First-principles data

Formula  Space group  Case  Functional  Remark  Result
monoclinic HfO₂  P2₁/c  F_O-Nb_Hf pair, charge -1, spin 1/2, on the O site with 3 Hf at a mean 2.08 Å, about C1 symmetry, nucleus: F with 2 Hf at 2.09 to 2.22 Å and 1 Nb at 2.24 Å, part of the defect, 2.24 Å from the atom with the most spin  DD-PBE0 on HSE06 geometries  this charge is never the stable one  isotropic ¹⁹F hyperfine coupling constant -31.2 MHz; anisotropic ¹⁹F hyperfine constant b (A∥ = a + 2b) -9.91 MHz; Voronoi spin population of the atom 0.016 electrons
4H-SiC  -  substitutional fluorine impurity at the carbon site next to a substitutional vanadium impurity at the silicon site, 4H polytype, charge +1, spin 3/2, on the hexagonal site of C and the quasi-cubic site of Si, about C1 symmetry, nucleus: F with 2 Si at 1.91 Å and 1 V at 2.05 Å, part of the defect, 2.05 Å from the atom with the most spin  hybrid DFT (HSE06)  this charge is never the stable one; a state with opposed spins is lower; the ground state is unsure; in a test radical the isotropic part was over 25% off the all-electron value  isotropic ¹⁹F hyperfine coupling constant 317 MHz; anisotropic ¹⁹F hyperfine constant b (A∥ = a + 2b) 25.9 MHz